Zr on Si's site in zinc-blende GeSi [F-43m] was studied in r2SCAN, where its minimum Zr–Ge interatomic distance in charge state 0 equals 2.55 angstrom and its zirconium displacement from the lattice site in the 0 charge state equals 1.08 angstrom.